## zinc blende boron nitride, vacancy–oxygen complex (Va_B–O_N), charge +1, spin 3/2, about C3v symmetry, nucleus: B with 4 N at 1.56 to 1.57 Å, 3.81 Å from the atom with the most spin, mean of 3 alike
r2SCAN on HSE06 geometries results
remark: a state with opposed spins is lower; not HSE06's ground state
¹¹B nuclear quadrupole coupling eQV_zz/h: 0.12 MHz
∫(ρ↑ − ρ↓) dV over the atom's Voronoi cell: 0.007 electrons